First-principles data

When (O₂)_i in a-InGaZnO₄ (3 K/ps quench) (mean over sites next to voids) is calculated with DD-PBE0 (remark: a learned potential made the glass; not checked against measurements; it may sooner change its charge at most sites; a lower hop is often missed; one hop doesn't show how mobile it is; the sites that gave a value needn't be typical), the lowest single-hop barrier (charge 0, O2 moves to another place) is 1.71 eV. We ran DD-PBE0 on interstitial hydrogen in amorphous tin zinc oxide (Sn:Zn = 1:1) (site-averaged) (remark: a learned potential made the glass; not checked against measurements) and found that its lowest single-hop barrier (charge +1, the proton moves to another O) is 0.70 eV. We ran DD-PBE0 on the F_O defect in a-In-Ga-Zn-O with a cation ratio of In:Ga:Zn = 1:3:6 (site-averaged) (remark: a learned potential made the glass; not checked against measurements; a lower hop is often missed; one hop doesn't show how mobile it is) and found that its lowest single-hop barrier (charge +1, F moves to another place) is 1.39 eV. We ran HISS on a substitutional H on an O site in amorphous indium tungsten oxide (In/W = 14/1) (site-averaged) (remark: a learned potential made the glass; not checked against measurements; only 6 of 12 sites gave a value; in r2SCAN it would probably ionise first at most sites) and found that its lowest single-hop barrier (charge +1, from H on metal to a hydroxyl) is 1.58 eV. We ran HISS on interstitial fluorine in amorphous indium zinc oxide (In:Zn = 1:3) (site-averaged) (remark: a learned potential made the glass; not checked against measurements; a lower hop is often missed; one hop doesn't show how mobile it is) and found that its lowest single-hop barrier (charge -1, F moves to another place) is 0.81 eV.